DFT results

| Crystal | Symmetry | Case | Theory | Remark | Result |
|---|---|---|---|---|---|
| CaTi2Ir2 | I4/mmm | neutral Ca-on-Ti antisite (CaTi), 25 atoms/cell | HSE | - | density of electronic states g(E) within roughly 0.4 eV on either side of the Fermi level 0.531 states/eV per atom |
| WV2O5N | Cm | mid pair | BLYP | - | density of electronic states g(E) within roughly 0.4 eV on either side of the Fermi level 0.403 states/eV per atom; spin polarisation near the Fermi level 85.93 %; M_tot per cell 5.957 μ_B; largest atomic spin magnetic moment 1.659 μ_B |
| SrCoNiP2 | I-4m2 | - | r²SCAN | - | density of electronic states g(E) within roughly 0.4 eV on either side of the Fermi level 0.527 states/eV per atom; spin polarisation near the Fermi level -1.37 %; largest atomic spin magnetic moment 1.105 μ_B |
| Co4InSe8 | F-43m | In-site Bi (BiIn), sublattice concentration 1/4 | rMS-RPBEl | - | density of electronic states g(E) within roughly 0.4 eV on either side of the Fermi level 0.460 states/eV per atom |
| ZrNiCu4 | F-43m | Zr-site vanadium, 25% V-doped | GGA-PBEsol | - | density of electronic states g(E) within roughly 0.4 eV on either side of the Fermi level 0.556 states/eV per atom |
| Ba2TiFeO6 | Fm-3m | - | r²SCAN+rVV10 | - | density of electronic states g(E) within roughly 0.4 eV on either side of the Fermi level 0.165 states/eV per atom; spin polarisation near the Fermi level 89.97 %; largest atomic spin magnetic moment 3.447 μ_B |
| Co5WSi4 | P4/mmm | - | BEEF-vdW | - | density of electronic states g(E) within roughly 0.4 eV on either side of the Fermi level 0.626 states/eV per atom; spin polarisation near the Fermi level -4.41 %; largest atomic spin magnetic moment 0.547 μ_B |
| La2Rh3CuAl4 | P-4m2 | Rh-site Mn (MnRh) (4-fold site), sublattice concentration 1/12 | GGA-PBEsol | - | density of electronic states g(E) within roughly 0.4 eV on either side of the Fermi level 0.740 states/eV per atom; spin polarisation near the Fermi level -0.50 %; M_tot per cell 2.919 μ_B; largest atomic spin magnetic moment 3.035 μ_B |
| LaRuPd2Al4 | R-3m | - | HSE | - | density of electronic states g(E) within roughly 0.4 eV on either side of the Fermi level 0.324 states/eV per atom |
| MoIr7 | Fm-3m | neutral Mo-on-Ir antisite (MoIr) (next to 12 Ir), 32 atoms/cell | rMS-RPBEl | - | density of electronic states g(E) within roughly 0.4 eV on either side of the Fermi level 0.793 states/eV per atom |
| τ-MnAl | P4/mmm | Mn-site Ir (IrMn), sublattice concentration 1/16 | MS-PBEl | - | density of electronic states g(E) within roughly 0.4 eV on either side of the Fermi level 0.525 states/eV per atom; spin polarisation near the Fermi level -44.01 %; M_tot per cell 39.24 μ_B; largest atomic spin magnetic moment 2.768 μ_B |
| TiNbAl6 | C2/m | neutral Al vacancy (VAl) (next to 8 Al, 2 Nb and 2 Ti), 24 atoms/cell | WC | - | density of electronic states g(E) within roughly 0.4 eV on either side of the Fermi level 0.492 states/eV per atom |
| Y7Au2Te2 | Imm2 | - | r²SCAN+SOC | - | density of electronic states g(E) within roughly 0.4 eV on either side of the Fermi level 0.835 states/eV per atom |
| CrPd2Au | P4/mmm | Cr-site Mo (MoCr), sublattice concentration 1/8 | GGA-PBEsol | - | density of electronic states g(E) within roughly 0.4 eV on either side of the Fermi level 0.820 states/eV per atom; spin polarisation near the Fermi level 74.59 %; M_tot per cell 25.76 μ_B; largest atomic spin magnetic moment 3.369 μ_B |
| Ba5Ga5Sn | P-6m2 | - | rev-vdW-DF2 | doubtful | density of electronic states g(E) within roughly 0.4 eV on either side of the Fermi level 0.414 states/eV per atom |
| Ni8Ge | I4/mmm | neutral Ni vacancy (next to 2 Ge and 10 Ni), 27-atom cell | BEEF-vdW | - | density of electronic states g(E) within roughly 0.4 eV on either side of the Fermi level 1.414 states/eV per atom; largest atomic spin magnetic moment 0.411 μ_B |
| La5CoAu2 | Pbam | - | HSE | - | density of electronic states g(E) within roughly 0.4 eV on either side of the Fermi level 0.827 states/eV per atom |
| Sc3FeSi3 | C2/m | Fe-site Co (CoFe), sublattice concentration 1/6 | r²SCAN | - | density of electronic states g(E) within roughly 0.4 eV on either side of the Fermi level 0.573 states/eV per atom |
| MnFePd4Al8 | P2/m | - | r²SCAN+SOC | - | density of electronic states g(E) within roughly 0.4 eV on either side of the Fermi level 0.354 states/eV per atom; largest atomic spin magnetic moment 3.430 μ_B; largest orbital moment magnitude on any atom 0.028 μ_B |
| HfSbS4 | - | ultrathin sheet | HSEsol | - | density of electronic states g(E) within roughly 0.4 eV on either side of the Fermi level 0.223 states/eV per atom |
| B13C2 | R-3m | In substituting for B (next to 2 C), 1 in 26 | SCAN | - | density of electronic states g(E) within roughly 0.4 eV on either side of the Fermi level 0.107 states/eV per atom |
| NaAlSi | P4/nmm | neutral Si-on-Al antisite (SiAl), 24 atoms/cell | LDA | - | density of electronic states g(E) within roughly 0.4 eV on either side of the Fermi level 0.172 states/eV per atom |
| MgSc7Rh2Ag6 | I4mm | - | LDA | - | density of electronic states g(E) within roughly 0.4 eV on either side of the Fermi level 0.805 states/eV per atom; formation energy referenced to the P4/mmm phases of Sc4RhAg3 and Mg4RhAg3 3.734 meV/atom |
| NbPtNi4 | F-43m | - | LDA | - | density of electronic states g(E) within roughly 0.4 eV on either side of the Fermi level 0.904 states/eV per atom |
| Zr2B | R-3m | B-site S (SB), sublattice concentration 1/8 | optB88-vdW | - | density of electronic states g(E) within roughly 0.4 eV on either side of the Fermi level 0.754 states/eV per atom |
| InAu2Sb | P-6m2 | neutral Au-on-In antisite, 32-atom cell | GGA-PBEsol | - | density of electronic states g(E) within roughly 0.4 eV on either side of the Fermi level 0.312 states/eV per atom |
| CaF2-type NiSi2 | - | Ni-site Re (ReNi), sublattice concentration 1/8 | optB88-vdW | - | density of electronic states g(E) within roughly 0.4 eV on either side of the Fermi level 0.287 states/eV per atom |
| Y3AsTe2 | P-3m1 | neutral Te vacancy (VTe), 54 atoms/cell | GGA-PBEsol | - | density of electronic states g(E) within roughly 0.4 eV on either side of the Fermi level 0.477 states/eV per atom |
| Ta2Mo3 | I4/mmm | - | SOGGA | - | density of electronic states g(E) within roughly 0.4 eV on either side of the Fermi level 0.562 states/eV per atom |
| AuSnSb | F-43m | - | HISS | doubtful | density of electronic states g(E) within roughly 0.4 eV on either side of the Fermi level 0.398 states/eV per atom |
| NbMo3Al2C2 | P3m1 | neutral Al-on-Mo antisite (AlMo) (site 3 of 3), 32 atoms/cell | GGA-PBEsol | - | density of electronic states g(E) within roughly 0.4 eV on either side of the Fermi level 0.525 states/eV per atom |
| Cu3AsS4 | P-43m | Be substituting for Cu, 1 in 12 | mBEEF | - | density of electronic states g(E) within roughly 0.4 eV on either side of the Fermi level 0.299 states/eV per atom |